Computed values

Task: estimate the HISS result for L12 VPd3.
Answer: density of states within about 0.4 eV of the Fermi energy 0.504 states/eV per atom, spin polarisation near the Fermi level -30.11 % and maximum atom-resolved spin moment 2.583 μ_B

Q: What does PBEsol give for Sr on the Y site (SrY) in CaY2O4 (Cmcm, No. 63) (substitution level 1/8)?
A: The total magnetic moment per cell is 0.966 μ_B and the maximum atom-resolved spin moment is 0.194 μ_B.

Q: What does r²SCAN+D3(BJ)-ATM give for Na on the Ga site (NaGa) in Ga2S2Te (I41md, No. 109) (substitution level 1/16)?
A: The calculated width of the largest electronic gap close to EF is 1.270 eV and the calculated gap between the highest occupied and lowest unoccupied levels is 1.270 eV.

Q: What does optB88-vdW give for Pt on the Al site (PtAl) (site 4 of 7) in MoAl4 (Cm, No. 8) (substitution level 1/24) (remark: doubtful: it includes the strain energy of another functional's geometry)?
A: The substitutional energy is -0.86 eV.